Simulation summary

formula & symmetry & system & method & remark & result \\
\hline
single N atom inserted into amorphous MoN & - & in one cell, at the most stable site, with nearby atoms Mo 2.02, Mo 2.04, Mo 2.09, Mo 2.13 Å away & r²SCAN & a learned potential made the glass & Bader atomic charge q(N) -1.25 e; approximate partial atomic volume of nitrogen 2.4 Å³; maximum host-atom displacement (Mo atom) 0.28 Å \\
gas-phase reaction InCl(NMe2)2 → In(NMe2)2 + Cl & - & - & r2SCAN-D4//PBE0-D3(BJ) & not checked against measurements; a structure keeps a stray imaginary mode & enthalpy of bond dissociation at 298 K 366.6 kJ mol⁻¹ \\
*Al(CH3CH(CH2)CH3)3Cl + *Ta(CH3)3Cl → *Al(CH3CH(CH2)CH3)2Cl + *Ta(CH3CH(CH2)CH3)(CH3)3Cl over Al3Ta(110) (Al-terminated) & - & - & r2SCAN+rVV10//rev-vdW-DF2 & this method puts whole depositions too far uphill; a pose with a barely broken bond is lower & reaction energy with each species adsorbed separately 0.51 eV \\
tungsten & No. 229 & I_i, under 1 bar of I2, if no compound forms & RPBE on rescaled r2SCAN geometries & not checked against measurements; the small cell strains the interstitial, raising its energy & log10 of the equilibrium concentration of dissolved I in atoms per host atom at 100 °C -195.5; log10 of the equilibrium concentration of dissolved I in atoms per host atom at 400 °C -110.4; log10 of the equilibrium concentration of dissolved I in atoms per host atom at 800 °C -70.8 \\